First-principles data

1. Ag5Fe3In2S10 [No. 6]: r2SCAN+rVV10 maximum local moment m_max 3.44 Bohr magnetons, spontaneous magnetization 0.00 T, energy advantage of parallel spin alignment over the best alternative arrangement -402 meV per magnetic atom
2. potassium trichloridocuprate(II) [No. 62]: r²SCAN maximum local moment m_max 0.47 Bohr magnetons, spontaneous magnetization 0.00 T, energy advantage of parallel spin alignment over the best alternative arrangement -62 meV per magnetic atom
3. Na2CuMnF6 [No. 14]: r2SCAN+U maximum local moment m_max 4.09 Bohr magnetons, spontaneous magnetization 0.39 T, energy advantage of parallel spin alignment over the best alternative arrangement -79 meV per magnetic atom
4. CoRu2Be3 [P63/mmc]: r²SCAN maximum local moment m_max 0.50 Bohr magnetons, spontaneous magnetization 0.05 T, magnitude of the spin polarization at the Fermi level 1 %, energy advantage of parallel spin alignment over the best alternative arrangement 5 meV per magnetic atom